{"formula": "Bi2Cd3ZnNa2K2Sb2", "sg": "Cm", "xc": "DFT (r2SCAN)", "mean interatomic distance between cadmium and its 7 nearest neighbouring atoms [Å]": 3.116, "mean interatomic distance between zinc and its 7 nearest neighbouring atoms [Å]": 3.079}
{"formula": "BeSnCdSe3", "sg": "P2_1/m", "xc": "DFT-PBEsol", "mean interatomic distance between cadmium and its 7 nearest neighbouring atoms [Å]": 3.084}